Computed values

Na2InAlS4 (space group I-4) | PBEsol | electron effective mass 0.30 m_e
Al2Ge2O7 (space group C2/c) | LDA | electron effective mass 0.39 m_e
zinc-blende GaN (space group F-43m), +1.6% uniaxial strain along [110], other dimensions held | GLLB-SC | electron effective mass 0.17 m_e; vs observed: unstrained GaN (zincblende, F-43m): electron mass = 0.15 m_e
C3H3BrO2 (space group Cmc2_1, #36), at a pressure of 4 GPa | r2SCAN+rVV10 (remark: doubtful) | electron effective mass 2.48 m_e